BEEF-vdW on rescaled rev-vdW-DF2 geometries run on Al-terminated θ-CuAl2(001) surface with one Al atom at 4.7 Å depth replaced by N, N shifts off the site during geometry optimization (remark: the same calculation in rev-vdW-DF2 missed its lab check on pure metals; metastable, as a structure with a displaced host atom lies lower) finished: reaction energy of N-for-Al substitution by NH3 gas, with 3/2 H2(g) and solid Al as by-products = 1.07 eV
LDA on r²SCAN+rVV10 geometries run on (10-10)-plane 180° domain wall of wz-Al0.796Sc0.204N, inversion boundary IDB* with zigzag structure, one sample of random alloy disorder on 216 sites (remark: not checked against measurements) finished: wall energy = 190 mJ/m²
PBEsol on r²SCAN geometries run on Cu (No. 225), V_Cu at the (111) extrinsic stacking fault (ESF) (remark: not checked against measurements) finished: E_seg at the site nearest the fault plane, negative for binding = 0.002 eV
transition-state theory with Eckart tunneling on r²SCAN-D4//ωB97X-D3(BJ) run on the gas-phase abstraction Ga(CH3)3 + Cl → Ga(CH2)(CH3)2 + HCl (remark: overstated, as the saddle lies below the reactants; the pair may be trapped as a complex) finished: log10(k∞/cm³ molecule⁻¹ s⁻¹) at 100 °C = -9.4, log10(k∞/cm³ molecule⁻¹ s⁻¹) at 200 °C = -9.3, log10(k∞/cm³ molecule⁻¹ s⁻¹) at 300 °C = -9.3, log10(k∞/cm³ molecule⁻¹ s⁻¹) at 400 °C = -9.2
r²SCAN+rVV10 run on Ge(100) (2×1) surface with two H per dimer, one on each dimer atom, reaction Ge-H* + Sn(NMe2)4 → Ge-Sn(NMe2)3* + HNMe2 (ligand exchange on a hydrogen-ended surface), 1.28 nm² supercell finished: zero-point energy correction to the activation energy from the adsorbed state = -0.03 eV, ZPE contribution to the saddle-point energy relative to the separated reactants = -0.02 eV, ZPE shift of the initial-state adsorption energy (before reaction) = 0.01 eV, ZPE contribution to the overall reaction energy, with reactants and products both at infinite separation = 0.10 eV
rev-vdW-DF2 run on AlH3(NMe3) adsorbed on bare NiAl(110), adsorbed as the whole molecule, 1.08 per square nanometre finished: d_min(Al_ads-Ni_surf) = 2.43 Å
ωB97M-V//r²SCAN+rVV10 run on amorphous Al2O3 with 7.2 OH per nm², reaction [C2H5S2]* + MoO2Cl2 → Cl* + [C2H5S2]MoO2Cl at a full inhibitor layer of 1,2-ethanedithiol (bound by ethanedithiol + OH* → C2H5S2* + H2O; 2.7 per nm²), 1.11 nm² cell (remark: not checked against measurements; an unconfirmed saddle; one patch of a glass that a learned potential made; the slab has a lower form) finished: ETS relative to the separated reactants = -0.59 eV, activation energy from the adsorbed state = 0.52 eV
PBEsol on r²SCAN geometries run on Al (No. 225), coherent (111) twin boundary, 3% tensile strain normal to the plane, including the work done against the constant normal stress (remark: not checked against measurements) finished: fault energy per unit area = 45.4 mJ/m²
DFT-r2SCAN run on amorphous In-Ga-Zn-O (In:Ga:Zn = 1:3:2), O atom (neighbours Ga at 1.86 Å (which has 3 O), Ga at 1.91 Å (4 O), In at 2.11 Å (5 O); 2.32 Å from the defect) at an O vacancy (charge +1; the missing O was bonded to 1 In, 1 Ga and 1 Zn; nearest metals Ga at 1.7 Å, Zn at 2.0 Å, In at 2.5 Å, Ga at 3.1 Å and In at 3.5 Å) (remark: not checked against measurements; a learned potential made the glass; this form is never the stable one in HSE06) finished: oxygen-17 isotropic hyperfine coupling (HFC) = -68.7 MHz, ¹⁷O hyperfine tensor eigenvalue closest to zero = -59.1 MHz, ¹⁷O hyperfine coupling Ayy (intermediate-magnitude principal value) = -59.6 MHz, largest-magnitude ¹⁷O A-tensor principal component = -87.4 MHz
optB88-vdW//rev-vdW-DF2 run on tmeda adsorbed on Ni/Si-terminated NiSi(010) (axes b < a < c), tmeda: tetramethylethylenediamine (remark: the same calculation in rev-vdW-DF2 missed its lab check) finished: adsorbate binding energy (negative = attractive) = -1.57 eV, reaction energy to form it from the gases CH4, NH3 and H2 = 4.14 eV
transition-state theory on r²SCAN+rVV10 run on amorphous TiO2 with 4.1 OH per nm², reaction MoCl5 → MoCl4* + Cl* at a full inhibitor layer of ethanol (bound by EtOH + OH* → C2H5O* + H2O; 4.1 per nm²), 1.46 nm² cell, gas at 10 Pa (remark: not checked against measurements; from a constrained structure, not a true saddle; one patch of a glass that a learned potential made; the top lies beyond the product, and no barrier on the way was located; with estimated vibrations) finished: log10 of the prefactor of the reaction from the adsorbed state in s⁻¹ at 400 °C = 13.2
DFT-r2SCAN run on substitutional N at the O site in low-density amorphous InGaZnO4 (ρ = 5.24 g/cm³), charge +1, as N bonded to an O, with O bonded to Ga at 1.92 Å, In at 2.49 Å, and N bonded to Ga at 1.95 Å, In at 2.11 Å, In at 2.16 Å (remark: a learned potential made the glass) finished: length of the O–N bond = 1.564 Å, maximum harmonic wavenumber ν̃_max of the defect atoms, host held fixed = 735 cm⁻¹, AIM charge q(O) of that atom = -0.93 e, AIM charge q(N) of that atom = -0.93 e
optB88-vdW//rev-vdW-DF2 run on reaction Ni(cyclo[CCHCHCHCH])(CH2CHCH2)* → Ni(CH2CHCH2)* + cyclo[CCHCHCHCH]* on Ni-terminated δ-Ni2Si(100) (axes b < a < c) (remark: this method puts whole depositions too far uphill) finished: reaction energy with each species adsorbed separately = 0.44 eV
r²SCAN+rVV10 run on ZrO2:Sm (Pca2₁, 6.25% cation-site substitution, 1.56% of O sites vacant for charge balance), zero external stress, one special quasi-random Zr30Sm2O63 cell, domain-wall-free switching with interchange of the spacer and polar layers (remark: 4f levels left out) finished: VTS per cation = 34.40 Å³, computed electronic band gap (at the transition state) = 3.95 eV
one-shot HSE06 on r²SCAN+rVV10 orbitals and geometries run on freestanding (010)-oriented monoclinic ZrO2 (P21/c) thin film with a thickness of 2 cation layers, nothing adsorbed on either face (remark: not checked against measurements; it may have no barrier to the lower form; only metastable; the k-mesh can miss a band edge) finished: E_vac − E_CBM(bulk) at the surface with the higher vacuum level = 3.02 eV, depth of the bulk conduction band minimum below vacuum on the lower-vacuum-level side = 2.98 eV
HSE06 band edges on the r²SCAN+rVV10 line-up run on (0001)-oriented wurtzite Al0.67Sc0.33N between short-circuited nitrogen-terminated ZrN(111) electrodes, thickness = 8 cation planes, lower-concentration cation in ordered zigzag chains, misfit strain applied to the rock-salt ZrN electrodes, abrupt interfaces and a single domain assumed (remark: this method missed its lab check; an electrode reconstructed) finished: electron Schottky barrier height with polarization pointing away from the interface = 2.38 eV, electron injection barrier at the electrode to which the polarization points = 1.60 eV, hole SBH at the interface on the tail side of the polarization vector = 1.66 eV, EF − EV at the interface that the polarisation points towards = 2.44 eV